DFT results

Within r²SCAN, In on Al's site near the interface of amorphous Al2O3 on amorphous InGaZnO4 (0.2 Å into the amorphous InGaZnO4 from interface 1, at a site bonded to 5 O) (remark: one site in one model; the same calculation in HSE06 missed its lab check) is found to have a transition level above valence band of amorphous InGaZnO4 (+2/0) of 0.28 eV. Within r²SCAN, interstitial H near the amorphous-SiO2-on-amorphous-InGaZnO4 interface (model 2) (0.8 Å from interface 2 in a-InGaZnO4, bonded to 1 O for q = +1 and to 1 Ga + 1 In for q = -1) (remark: one site in one model; one charge is only metastable; its depth differs with its charge; the same calculation in HSE06 missed its lab check) is found to have a transition level above valence band of amorphous InGaZnO4 (+1/-1) of 2.57 eV.